Crystal, Case, Functional, Lowest of the three vibrational frequencies of S (host atoms fixed) [1/cm], Frequency ν of the second stiffest of the three localized S modes with the host held fixed [1/cm], "S vibrational frequency (highest of three modes, frozen lattice) [1/cm]"
atomic S on the Ru(10-15) stepped surface, lowest-energy site at a coverage of 1.0 S/nm², rev-vdW-DF2, 144, 195, 276